First-principles data

Within DD-PBE0, hydrogen interstitial (H_i) in a-In-Ga-Zn-O with In:Ga:Zn = 4:1:1 (174-atom model no. 5, E_F = E_CBM, chemical potential from ½H2) (remark: a learned potential made the glass; not checked against measurements) is found to have a formation energy at the most stable site (charge -1, counting only the hydride at -1) of 0.21 eV.
Within hybrid DFT (HSE06), interstitial H in amorphous In-Zn oxide (In:Zn = 1:1) (162-atom sample no. 1, Fermi level at the conduction band minimum, against ½H2) (remark: a learned potential made the glass; not checked against measurements; includes a lasting rearrangement of the glass) is found to have a formation energy at the most stable site (charge -1, as a hydroxyl beside two trapped electrons) of -0.42 eV.
H interstitial in amorphous Ga-Zn-O (Ga:Zn = 1:5) (150-atom model no. 4, E_F = E_CBM, chemical potential from ½H2) was studied in hybrid DFT (HSE06) (remark: a learned potential made the glass; not checked against measurements; includes a lasting rearrangement of the glass), where its formation energy at the most stable site (charge -1, as a hydroxyl beside two trapped electrons) equals 0.13 eV.
interstitial H in amorphous In-Ga-Zn oxide (In:Ga:Zn = 3:1:2) (168-atom sample no. 6, Fermi level at the conduction band minimum, against ½H2) was studied in HSE06 (relaxed in HSE06) (remark: a learned potential made the glass; not checked against measurements), where its formation energy at the most stable site (charge +1) equals -1.07 eV and its formation energy at the most stable site (charge -1, counting only the hydride at -1) equals 0.94 eV.
O-site vacancy in amorphous quaternary In–Ga–Zn–O, In:Ga:Zn = 2:1:2 (161-atom model no. 7, E_F = E_CBM, chemical potential from ½O2) was studied in DD-PBE0 (remark: a learned potential made the glass; not checked against measurements), where its formation energy at the most stable site (charge 0) equals 2.14 eV.
H interstitial in amorphous Ga-Zn-O (Ga:Zn = 1:1) (162-atom model no. 2, E_F = E_CBM, chemical potential from ½H2) was studied in HSE06 (relaxed in HSE06) (remark: a learned potential made the glass; not checked against measurements), where its formation energy at the most stable site (charge -1, counting only the hydride at -1) equals -0.23 eV.
Within DFT (r2SCAN), O-site vacancy in amorphous quaternary In–Ga–Zn–O, In:Ga:Zn = 1:1:2 (162-atom model no. 2, E_F = E_CBM, chemical potential from ½O2) (remark: a learned potential made the glass; not checked against measurements) is found to have a formation energy at the most stable site (charge +2) of 1.89 eV and a formation energy at the most stable site (charge 0) of 2.79 eV.
V_O in amorphous In-Zn-O (In:Zn = 2:1 at. ratio) (168-atom model no. 6, E_F = E_CBM, chemical potential from ½O2) was studied in DD-PBE0 (remark: a learned potential made the glass; not checked against measurements), where its formation energy at the most stable site (charge +2) equals 2.16 eV and its formation energy at the most stable site (charge 0) equals 2.30 eV.
Within HSE06 (relaxed in HSE06), V_O in amorphous In-Ga-O (In:Ga = 1:1 at. ratio) (180-atom model no. 5, E_F = E_CBM, chemical potential from ½O2) (remark: a learned potential made the glass; not checked against measurements) is found to have a formation energy at the most stable site (charge +2) of 2.19 eV and a formation energy at the most stable site (charge 0) of 2.54 eV.
O-site vacancy in an amorphous InGaZnO4 model cooled at 270 K/ps (168-atom model no. 4, E_F = E_CBM, chemical potential from ½O2) was studied in DD-PBE0 (remark: a learned potential made the glass; not checked against measurements), where its formation energy at the most stable site (charge +2) equals 2.59 eV and its formation energy at the most stable site (charge 0) equals 2.65 eV.
Within DFT (r2SCAN), O-site vacancy in amorphous quaternary In–Ga–Zn–O, In:Ga:Zn = 3:2:1 (174-atom model no. 8, E_F = E_CBM, chemical potential from ½O2) (remark: a learned potential made the glass; not checked against measurements) is found to have a formation energy at the most stable site (charge +2) of 2.00 eV and a formation energy at the most stable site (charge 0) of 2.28 eV.
hydrogen interstitial (H_i) in a-In-Ga-Zn-O with In:Ga:Zn = 2:3:1 (174-atom model no. 5, E_F = E_CBM, chemical potential from ½H2) was studied in DD-PBE0 (remark: a learned potential made the glass; not checked against measurements), where its formation energy at the most stable site (charge +1) equals -0.66 eV and its formation energy at the most stable site (charge -1, counting only the hydride at -1) equals 0.20 eV.